DFT (PBEsol) gives a neutral Se vacancy defect (next to 1 Ge, 2 In and 1 Sn) in SnGeIn4Se8 (space group R3m) (supercell size: 28 atoms) a density of states within about 0.4 eV of the Fermi level of 0.260 states/eV per atom.
rev-vdW-DF2 predicts that Sb5Se8 (space group F-43m) has a computed band gap of 0.00 eV.
DFT (PBEsol) predicts that the (100) stannite Ag2CdGeSe4 surface (space group I-42m) (14.7 Å thick layer) has an electron affinity of 5.20 eV.
HSE06 hybrid DFT gives a neutral N vacancy (site 1 of 8) in Y4Sc3InN8 (space group R3m) (48-atom cell, from the pure elements) (remark: doubtful: it includes the strain energy of another functional's geometry) a formation energy of 2.37 eV.
DFT (PBEsol) predicts that a neutral Fe vacancy defect (site 3 of 4) in Fe15Co (space group Pm-3m) (32-atom host supercell, Co-rich regime) has a formation energy of 2.43 eV.
r2SCAN meta-GGA predicts that the (100) surface of V7Pt (space group I4/mmm) (4.2 Å film) has a mean distance to the nearest neighbour of 2.420 Å, a distance between the film's outermost nuclei of 2.053 Å and a shortest distance between two atoms of 2.396 Å.
r2SCAN meta-GGA predicts that Hg6Cd2SeS3Te4 (space group Pm) has a mean distance from Se to its 4 nearest neighbours of 2.707 Å and a mean distance from S to its 4 nearest neighbours of 2.624 Å.
WC gives SiC3O8 (space group C2) an electron effective mass of 1.71 m_e.
HSE06 hybrid DFT gives the (11-20) RuIrNi2Al4 surface (space group R-3m) (8.3 Å thick layer) a density of states within about 0.2 eV of the Fermi level of 0.327 states/eV per atom.
r2SCAN meta-GGA predicts that a neutral Ga-on-As antisite (site 2 of 6) in In3Ga4PAs6 (space group P1) (supercell size: 28 atoms) has a mean outward shift of the defect site's first shell of neighbours of -0.016 Å and a largest shift of a host atom of 0.156 Å.
HSE06 hybrid DFT predicts that Al incorporated on the Ge sublattice in FeGaGe (space group Fddd) (substitution level 1/12) has a density of states within about 0.4 eV of the Fermi level of 0.300 states/eV per atom, a spin polarisation near the Fermi level of -6.09 %, a net spin moment of the cell of 21.76 μB and a largest spin moment on one atom of 2.341 μB.
DFT (PBEsol) predicts that Sc incorporated on the Nb sublattice in lithium niobite (LiNbO2) (substitution level 1/8) (remark: doubtful) has a net spin moment of the cell of 0.119 μB and a largest spin moment on one atom of 0.011 μB.
HSE06 hybrid DFT gives a neutral Ga vacancy defect (site 2 of 3) in HfFe6Ga6 (space group Immm) (26-atom host supercell, chemical potentials taken from the elemental phases) (remark: doubtful: it includes the strain energy of another functional's geometry) a formation energy of 2.29 eV.
SevenNet-0 (machine-learned potential) gives Ba2Cu2S3O (space group Fmmm) (remark: doubtful: the cell and its end members may not have kept one structure) an energy of mixing from BaCuO2 and BaCuS2 in the P4/mmm structure of 68.55 meV/atom.
PET-OMat-S (machine-learned potential) gives the (010) surface of Sr4SSe3 (space group P2/c) (8.7 Å film) a surface energy of 0.67 J/m2.
HISS predicts that ZnReF6 (space group R-3) has a hole mass (harmonic mean over directions) of 4.685 m_e and a largest spin moment on one atom of 1.867 μB.